| compound | case | method | remark | result |
|---|---|---|---|---|
| gas-phase oxidative addition Pt(acac)2 + N2H4 → Pt(acac)2(NH2)2 | acac: acetylacetonate | transition-state theory with Eckart tunneling on PW6B95-D3(BJ)//ωB97X-D3(BJ) | the same calculation in ωB97M-V missed its lab check on rates; spin-contaminated; may be far slower at low pressure | log10(k$_∞$/cm³ molecule⁻¹ s⁻¹) at 100 °C -46.3; log10(k$_∞$/cm³ molecule⁻¹ s⁻¹) at 200 °C -39.4; log10(k$_∞$/cm³ molecule⁻¹ s⁻¹) at 300 °C -34.8; log10(k$_∞$/cm³ molecule⁻¹ s⁻¹) at 400 °C -31.6 |
| β-Si3N4(0001) with 6.0 NH2 and 6.0 NH per nm² | band of the N-H stretch of weakly hydrogen-bonded NH bonded to two Si (one mode per cell) at the reacting site before the step N-H* + Ru(EtCp)(dmpd) → N-Ru(EtCp)* + Hdmpd (dmpd = 2,4-dimethylpentadienyl), 1.5 nm² cell | r2SCAN+rVV10 | such values missed their lab check in r2SCAN+rVV10; rough for a hydrogen-bonded group | Morse-estimated fundamental ν$_{01}$ 3222 1/cm |